1. N-decorated O vacancy near the interface of amorphous Al₂O₃ on amorphous InGa₃Zn₂O₈, 2.6 Å into the amorphous InGa3Zn2O8 from interface 1: TASK (remark: one site in one model; a metastable level in HSE06; the glass itself may hold the carrier; the same calculation in HSE06 missed its lab check) (0/-1) charge transition level above the a-InGa₃Zn₂O₈ VBM 0.91 eV
2. near-interfacial V_O in an amorphous HfO₂/InGa₃Zn₂O₈ bilayer, both layers amorphous, 2.0 Å into the amorphous HfO2 from interface 1: HISS (remark: one site in one model; one charge is only metastable; the same calculation in HSE06 missed its lab check) (+1/0) charge transition level above the a-InGa₃Zn₂O₈ VBM 4.80 eV